Task: estimate the r2SCAN result for a P dopant on a C site (P_C) (4-fold site) in SnSi7C2Ge6 (Cm, no. 8) (1 in 6).
Answer: substitutional energy -0.99 eV

Q: What does HSE06 give for TaMo5Pt10 intermetallic (Immm, no. 71)?
A: The electronic density of states near the Fermi level (within about 0.4 eV) is 0.759 states/eV per atom and the formation energy referenced to the Cmmm phases of Mo3Pt5 and Ta3Pt5 is 33.45 meV per atom.

Task: estimate the r2SCAN+rVV10 result for a sheet of Hf2ZrTiTe8 (C2/m) (1 layer) (remark: doubtful).
Answer: E_vac − E_F 4.91 eV

Q: What does HSE06 give for the (100) facet of barium zinc aluminum silicide (BaZnAlSi2) (I-4m2, no. 119) (6.7 Å film)?
A: The E_vac − E_F is 3.38 eV.